Computed values

amorphous form of InGaZnO4, O atom (bonded to 2 Ga and 1 Zn; 1.69 Å from the defect) at interstitial H (charge -1; as a hydroxyl; nearest metals Zn at 2.4 Å, Zn at 2.4 Å, Zn at 2.5 Å, In at 2.7 Å and Ga at 2.8 Å)
functional: r2SCAN
remark: such values missed their lab check; a learned potential made the glass; metals trap two of the electrons, and in HSE06 such forms are almost never as stable as charge +1; includes a lasting rearrangement of the glass; the sign means little, as η is near 1
quadrupole coupling C_Q of ¹⁷O: -3.68 MHz
field-gradient asymmetry η: 0.91